| formula | functional | calculated maximum gap around the Fermi energy [eV] | calculated HOMO-LUMO gap [eV] | experiment |
|---|---|---|---|---|
| stibnite Sb2S3 | GW (G0W0 from r2SCAN) | 1.745 | 1.745 | band gap 1.7 eV (orthorhombic, 300 K) |